First-principles data

At the transition-state theory on rev-vdW-DF2//r2SCAN+rVV10 level, the reaction MoCl5 → MoCl4* + Cl* at a full inhibitor layer of butanethiol (bound by BuSH → C4H9S* + H*; 0.7 per nm²) on dried a-SiO₂ substrate with strained Si exposed at the surface and free OH at 1.4 groups/nm² (1.45 nm² surface unit cell, gas-phase pressure of 10 Pa) (remark: not checked against measurements; one patch of a glass that a learned potential made; the product can fall back, so it assumes a further step that takes 1 s; the slab has a lower form; with estimated vibrations) shows a log10 of the net rate per site in s⁻¹, ignoring competing reactions (250 °C) of -4.6, a log10 of the net rate per site in s⁻¹, ignoring competing reactions (400 °C) of -6.5 and a log10 of the net rate per site in s⁻¹, ignoring competing reactions (550 °C) of -7.8.